{"formula": "B-substituted wurtzite GaN (6.25% cation-site substitution)", "case": "zero stress, one Ga₄₅B₃N₄₈ special quasirandom structure (SQS)", "xc": "HSE06", "remark": "not checked against measurements", "low-frequency dielectric constant for E ⊥ c, clamped cell": 9.41, "κ33 (static, fixed strain)": 10.43}
{"formula": "first intermediate in the aqueous cleavage of the Si-N bond of Si(NH2)3-NHBH2 (a cluster model of SiBN) by HF with H3O⁺", "case": "3 further explicit waters, etchant at 1 mol/L, its parts already together, associative path; at this point: adduct", "xc": "B3LYP-D4/C-PCM", "silicon–nitrogen separation along the bond to the leaving group [Å]": 1.747, "silicon–oxygen distance in the new bond [Å]": 1.900, "angle between the newly bound group and the leaving group at the reaction center [deg]": 90}
{"formula": "In₂O₃ in the amorphous phase", "case": "In atom (bonded to 6 O; 3.78 Å from the defect) at an O vacancy holding two H (charge +2; as one H on metal and a hydroxyl; the missing O was bonded to 4 In; nearest metals In at 2.0 Å, In at 2.1 Å, In at 2.7 Å, In at 2.8 Å and In at 3.8 Å)", "xc": "r²SCAN", "remark": "not checked against measurements; a learned potential made the glass; without the cell's charged background, about 0.2 eV higher per unit of positive charge; with the core hole its sign may differ", "initial-state In 1s core-level shift (CLS) from the mean In binding energy in the defect-free film [eV]": -0.24, "In 1s binding energy shift in the initial-state approximation, relative to the same atom without the defect [eV]": 0.10}
{"formula": "dangling bond on an N atom bonded to two Si, near the Si₃N₄–Si(001) interface", "case": "0.7 Å from interface 1 on the Si side", "xc": "r²SCAN", "remark": "one site in one model; one charge is only metastable; the same calculation in HSE06 failed its lab check", "(+1/-1) charge transition level above the Si VBM [eV]": -0.26}
{"formula": "wurtzite GaN with Sc on 33.3% of the cation sites", "case": "(0001) film at -1% biaxial strain, one quasi-random Ga32Sc16N48 cell", "xc": "LDA", "remark": "not checked against measurements", "squared thickness-mode coupling factor k_t² [%]": 6.8}
{"formula": "CCCC* → 2 C2* on Al/Ni-terminated NiAl(110)", "xc": "rev-vdW-DF2", "remark": "this method missed its lab check", "reaction barrier measured from the adsorbed reactant [eV]": 0.64}
{"formula": "SiClI2 adsorbed on Si-terminated Mo3Si(110)", "xc": "rev-vdW-DF2", "total net Bader charge summed over the adsorbate atoms [e]": -0.34, "ΔΦ (after minus before adsorption) at one adsorbate per 1.35 nm² [eV]": 0.14, "largest harmonic frequency of the adsorbed species [cm-1]": 495}
{"formula": "InGaZnO₄ (amorphous, low density, 5.53 g/cm³)", "case": "O atom (bonded to 2 In and 1 Zn; 3.04 Å from the defect) (the lower in shift of 2 such) at an O vacancy holding one H (charge +1; as H on metal; the missing O was bonded to 3 In and 1 Zn; nearest metals In at 1.8 Å, In at 2.5 Å, In at 2.8 Å, In at 2.9 Å and Zn at 3.0 Å)", "xc": "r²SCAN", "remark": "not checked against measurements; a learned potential made the glass; without the cell's charged background, about 0.2 eV higher per unit of positive charge; with the core hole its sign may differ", "initial-state O 1s core-level shift (CLS) from the mean O binding energy in the defect-free film [eV]": -0.22, "O 1s binding energy shift in the initial-state approximation, relative to the same atom without the defect [eV]": 0.25}
{"formula": "alpha-quartz SiO₂", "case": "As-for-Si substitution neighboring a B-for-Si substitution (As(Si)–B(Si)), charge +1, spin 1/2, about C1 symmetry, nucleus: Si with 4 O at 1.59 to 1.70 Å, 1.7 Å from the atom with the most spin", "xc": "r2SCAN on HSE06 geometries", "remark": "HSE06, which gave the structure, may spread the hole too far", "spin density integrated over the atom's Voronoi cell [electrons]": -0.006}
{"formula": "bare a-HfO₂", "case": "reaction MoO2Cl2 → MoO2Cl* + Cl* at a full inhibitor layer of butanethiol (bound by BuSH → C4H9S* + H*; 0.8 per nm²), supercell area 1.19 nm², p_gas = 10 Pa", "xc": "transition-state theory on HSE06-D3(BJ)//r2SCAN+rVV10", "remark": "not checked against measurements; an unconfirmed saddle; one patch of a glass that a learned potential made; the product can fall back, so it assumes a further step that takes 1 s; with estimated vibrations", "log10 of the net rate per site in s⁻¹ at 250 °C, ignoring competing reactions": 0.6, "log10 of the net rate per site in s⁻¹ at 400 °C, ignoring competing reactions": 0.8, "log10 of the net rate per site in s⁻¹ at 550 °C, ignoring competing reactions": 0.9}
{"formula": "Cu", "sg": "Fm-3m", "case": "(310) surface, 15.8 Å slab, relaxed in the 1×1 cell, cut between atomic planes 0.56 Å apart", "xc": "r²SCAN", "vacuum work function [eV]": 4.33, "measured": "Cu (Fm-3m): work function 4.6 eV (approximate value)"}
{"formula": "Ru_6 on hydroxylated α-Al₂O₃(0001) (15.3 bridging OH nm⁻²)", "case": "most stable configuration found, no reaction with the surface", "xc": "r2SCAN+rVV10", "remark": "this method missed its lab check; rests on an intact structure that is metastable against reacting with the surface", "per-atom dissociation energy of the supported cluster into isolated adatoms [eV]": 2.71}
{"formula": "the reaction Ta(CH3NCH2)(N(CH3)2)* → Ta(N(CH3)2)* + CH3NCH2* on Al-terminated Al3Ta(110)", "xc": "RPBE//rev-vdW-DF2", "remark": "this method puts whole depositions too far uphill", "energy of reaction with all species adsorbed separately [eV]": 1.00}
{"formula": "Si-O bond cleavage in Si(OH)₃-OH by H₃PO₄ in aqueous solution", "case": "3 additional explicit H₂O, etchant at 1 mol L⁻¹, associative reaction path", "xc": "ωB97M-V/C-PCM//B3LYP-D4", "remark": "this method missed its lab check; the change with temperature is unreliable", "log₁₀(k_TST/s⁻¹) per bond (80 °C, [etchant] = 1 M)": 2.0, "log₁₀(k_TST/s⁻¹) per bond (160 °C, [etchant] = 1 M)": 2.0}
{"formula": "an extra Cu atom in hydrogenated amorphous silicon carbonitride (SiCN:H) with 39% H", "case": "Fermi level at mid-gap", "xc": "PBEsol on r2SCAN geometries", "remark": "not checked against measurements; the glass is a bond-switching model; no lower charge was tried", "charge state with the lowest formation energy [e]": 1}
{"formula": "ZnTe", "case": "Hf-for-Zn substitution (Hf(Zn))", "xc": "HSE06", "E_ZPL (electron capture, initial charge +2) [eV]": 1.37, "lattice relaxation energy for electron capture by the +2 charge state [eV]": 0.16, "⟨ħω⟩ (e⁻ capture, initial q = +2) [meV]": 20, "lower limit of the Huang-Rhys parameter for electron capture at q = +2": 8.0, "classical electron capture barrier for charge state +2 [eV]": 2.37, "emission peak energy for radiative electron capture in charge state +2 [eV]": 1.22}
{"formula": "pristine TiN(100)", "case": "reaction Mo(PhEt)2 → C16H19Mo* + H* (by C-H scission, on the surface's metal atoms; Mo(PhEt)2 = bis(ethylbenzene)molybdenum) at a full inhibitor layer of butanethiol (bound by BuSH → C4H9S* + ½ H2; 5.6 per nm²), supercell area 1.78 nm², p_gas = 10 Pa", "xc": "transition-state theory on rev-vdW-DF2//r2SCAN+rVV10", "remark": "not checked against measurements; a structure isn't fully relaxed; from a constrained structure, not a true saddle; its electronic state is in doubt; the final products' energy is unknown; the inhibitors move aside, over an unknown barrier; the reference layer relaxed to a lower form; with estimated vibrations", "log10 of the net rate per site in s⁻¹ at 150 °C, ignoring competing reactions": -50.3, "log10 of the net rate per site in s⁻¹ at 250 °C, ignoring competing reactions": -41.0, "log10 of the net rate per site in s⁻¹ at 350 °C, ignoring competing reactions": -34.7}
{"formula": "loss of H⁺ from [As(OH)₂(H₂O)]⁺ to give [As(OH)₃] in water", "xc": "r2SCAN-D4/SMD//B3LYP-D4 with 12 explicit outer waters", "remark": "the same calculation in ωB97M-V/SMD missed its lab check; the method's mean absolute error on like measurements is 2.6 log units; a structure keeps a stray imaginary mode", "pK_a at 25 °C": -3.2}
{"formula": "diamond cubic Si", "sg": "Fd-3m", "case": "interstitial Mn, charge +2, spin 5/2, about Td symmetry, nucleus: Mn with 10 Si at 2.48 to 2.77 Å, part of the defect and with the most spin", "xc": "HSE06", "spin density integrated over the atom's Voronoi cell [electrons]": 4.186, "Ns↑ − Ns↓ in the atom's PAW sphere [electrons]": 0.028, "p-orbital spin population in the atom's PAW sphere [electrons]": 0.030, "atomic d spin population ρd (PAW sphere) [electrons]": 4.012}
{"formula": "elementary step *AlH₂(N(CH₃)₃) → *AlH₂ + *N(CH₃)₃ on the (0001) surface of cobalt", "xc": "harmonic transition-state theory on optB88-vdW//rev-vdW-DF2", "remark": "the same calculation in rev-vdW-DF2 missed its lab check on barriers; only an estimate, as no saddle converged; a reactant or product has no intact minimum; further bonds break past the saddle", "log10(kf/s⁻¹) at 200 °C": -1.6, "log10(kf/s⁻¹) at 300 °C": 1.0, "log10(kf/s⁻¹) at 400 °C": 2.8}
{"formula": "the gas-phase dissociative ionization e⁻ + SiCl2(NMe2) → SiCl(NMe2)⁺ + Cl + 2 e⁻", "xc": "ωB97M-V//ωB97X-D3(BJ)", "remark": "not checked against measurements", "minimum energy thermochemically required for the reaction at 0 K [eV]": 11.22}
{"formula": "phosphosilicate glass with one P to eight Si (modelled as Si32P4O74)", "case": "reaction Si-O + HCl → Si-Cl + H-O of one molecule with one Si-O bond, at one 1.63 Å bond picked for a low transition state, with the attacked Si bonded to 4 O, and the leaving O to 2 Si at an angle of 137° to the bond", "xc": "rev-vdW-DF2 on r2SCAN+rVV10 geometries", "remark": "not checked against measurements; the glass is a bond-switching model", "relative energy ΔE of the reactant complex (free gas + empty glass = 0) [eV]": -0.38}
{"formula": "B-Nb₂O₅", "case": "Ru-for-Nb substitution (Ru(Nb))", "xc": "DD-RSH-CAM", "emission linewidth at room temperature for hole capture by the -1 charge state [eV]": 0.65}
{"formula": "reaction RuCp2* → Ru(Cp)* + (Cp)* on Ru(0001) precovered with 3.8 NH per nm²", "case": "simulation cell of 1.59 nm² in the surface plane", "xc": "harmonic transition-state theory on r2SCAN+rVV10//rev-vdW-DF2", "remark": "the same calculation in rev-vdW-DF2 missed its lab check on clean surfaces' barriers; the saddle is mainly another motion than the bond's breaking; may be too fast, as any rise to the separated fragments isn't counted", "log10(kf/s⁻¹) at 200 °C": 0.0, "log10(kf/s⁻¹) at 300 °C": 2.2, "log10(kf/s⁻¹) at 400 °C": 3.8, "base-10 logarithm of the reaction probability per incident gas molecule at 300 °C, if not blocked by the layer": -6.7}